{"formula": "C7H8N2O3S", "sg": "P-1", "xc": "r2SCAN+rVV10", "effective mass of electrons at an angle of 3° to the normal of the (100) plane [m0]": 4.3, "me* (18° from [001]) [m0]": 20}
{"formula": "Pb₃Si₂B₆O₁₆", "sg": "No. 2", "xc": "r2SCAN shifted to the HSE06 gap + SOC", "direct-transition absorption onset at α = 1 × 10⁴ cm⁻¹ [eV]": 4.80, "calculated energy difference ΔE (absorption onset minus band gap) [eV]": 0.02, "direct-transition absorption onset at α = 10 × 10⁴ cm⁻¹ [eV]": 5.22, "589 nm absorption coefficient due to k-conserving transitions [per μm]": 0.00, "theoretical maximum power conversion efficiency of a 0.5 μm thick solar cell from direct absorption [%]": 0.0}
{"formula": "K₄Na₂SbAs", "sg": "No. 187", "xc": "r2SCAN+rVV10 shifted to the HSE06 gap", "calculated energy difference ΔE (absorption onset minus band gap) [eV]": 0.24, "direct-transition absorption onset at α = 10 × 10⁴ cm⁻¹ [eV]": 2.07, "589 nm absorption coefficient due to k-conserving transitions [per μm]": 12, "theoretical maximum power conversion efficiency of a 0.5 μm thick solar cell from direct absorption [%]": 22.1}
{"formula": "ZrCo₄Al₈", "sg": "No. 139", "xc": "r²SCAN", "NN Co–Al separation [angstrom]": 2.45, "NN Zr–Al separation [angstrom]": 2.82}
{"formula": "La₄AuSe₂S", "sg": "No. 10", "xc": "r2SCAN+rVV10", "shear modulus G [GPa]": 30.1, "modulus of elasticity in tension [GPa]": 79.3, "ν": 0.32, "ρ [g cm⁻³]": 7.00, "bulk modulus of elasticity [GPa]": 72.1, "universal elastic anisotropy index": 1.3}
{"formula": "Ti₄Mo₂Ge₃C₃", "sg": "No. 15", "xc": "r²SCAN", "DOS at EF [per eV per atom]": 0.48}
{"formula": "Cs₂RbSiF₇", "sg": "No. 65", "xc": "HSE", "calculated energy band gap [eV]": 7.75}
{"formula": "Ca₂LaPt₉", "sg": "No. 166", "xc": "r²SCAN", "mean imaginary part of the interband dielectric function from 800 to 2500 nm": 45}
{"formula": "RhGeSe₄", "sg": "No. 12", "xc": "r2SCAN+rVV10", "optical reflectivity R at 450 nm [%]": 49, "optical reflectivity R at 550 nm [%]": 48, "optical reflectivity R at 633 nm [%]": 48, "optical reflectivity R at 650 nm [%]": 48}
{"formula": "Heusler Co₂MnSb", "xc": "r²SCAN", "partial DOS of Co 3d states at EF per eV and Co atom": 0.16, "partial DOS of Mn 3d states at EF per eV and Mn atom": 0.14, "partial DOS of Sb 5s states at EF per eV and Sb atom": 0.031, "partial DOS of Sb 5p states at EF per eV and Sb atom": 0.18}
{"formula": "KNa(OH)2", "sg": "I4/mcm", "xc": "r²SCAN", "me* (∥ ab) [m0]": 0.47, "effective mass of electrons along the crystallographic c axis [m0]": 0.49}
{"formula": "KYGe₂Cl₈", "sg": "No. 2", "xc": "r2SCAN+rVV10", "mh* at 12° from [11̄0] [m0]": 0.89, "hole effective mass at 19 degrees from the direction perpendicular to the ab plane [m0]": 2.4, "mh* at 20° from [110] [m0]": 4.7}
{"formula": "Y8CTe3S3", "sg": "R-3m", "xc": "r2SCAN+rVV10", "NN Y–C separation [angstrom]": 2.51, "NN Y–S separation [angstrom]": 2.69, "NN Y–Te separation [angstrom]": 3.06}
{"formula": "ZrZn₃", "sg": "No. 59", "xc": "r²SCAN", "mean Zr Bader volume [Å³]": 15.8, "mean Zn Bader volume [Å³]": 16.4}
{"formula": "RbVP₂O₇", "sg": "No. 14", "xc": "r2SCAN+U", "Curie temperature TC [K]": 7.0, "T_ord (mean field) [K]": 10, "θCW [K]": 10, "magnon bandwidth W [meV]": 4.8, "spin wave stiffness D [meV Å²]": 11, "exchange stiffness [pJ/m]": 0.06}
{"formula": "C₁₅H₁₃N₃", "sg": "No. 4", "xc": "r2SCAN+rVV10", "me*[010] [m0]": 3.1, "effective mass of electrons at an angle of 4° to the normal of the (100) plane [m0]": 3.7, "me* (4° from [001]) [m0]": 8.2}
{"formula": "C18H16Cl4N2O2", "sg": "P-1", "xc": "r2SCAN + SOC", "valence-band spin splitting [meV]": 0.00, "α (VB spin splitting) [eV Å]": 0.00, "magnitude of the conduction-band spin splitting [meV]": 0.00, "conduction-band spin-splitting coefficient α [eV Å]": 0.00}
{"formula": "CsMnPO₃F₃", "sg": "No. 20", "xc": "r2SCAN+U", "electron effective mass [m0]": 7.70}
{"formula": "Ti4Pd2In5", "sg": "P2/m", "xc": "r²SCAN", "titanium 3d occupation number per atom": 2.9, "normalized first moment of the occupied Ti 3d projected density of states about EF [eV]": -1.70, "palladium 4d occupation number per atom": 9.2, "normalized first moment of the occupied Pd 4d projected density of states about EF [eV]": -3.98, "indium 5s occupation number per atom": 1.1, "normalized first moment of the occupied In 5s projected density of states about EF [eV]": -6.03}
{"formula": "Rb3LiCu2Br8", "sg": "C2/m", "xc": "r2SCAN+U+rVV10", "modulus of the copper nuclear quadrupole coupling e²Qq/h [MHz]": 87.3, "highest nuclear quadrupole resonance frequency of copper [MHz]": 44.5}
{"formula": "Ba2Ni2ClF7", "sg": "P21/m", "xc": "r2SCAN+U", "elastic constant C46 [GPa]": -3.4}
{"formula": "La₂ZnSnSe₅", "sg": "No. 36", "xc": "r2SCAN+rVV10", "ΔEf [eV atom⁻¹]": -1.54}
{"formula": "Sr₃Ca₂Au₂", "sg": "No. 12", "xc": "r²SCAN", "EFG Vzz (Ca) [×10²¹ V/m²]": 1.28, "calcium electric field gradient (EFG) asymmetry parameter": 0.49, "modulus of the calcium nuclear quadrupole coupling e²Qq/h [MHz]": 1.26, "highest nuclear quadrupole resonance frequency of calcium [MHz]": 0.263}
{"formula": "La₂AgCuO₂Te₂", "sg": "No. 115", "xc": "r²SCAN", "energy separation ΔE to the next valence band [eV]": 0.00}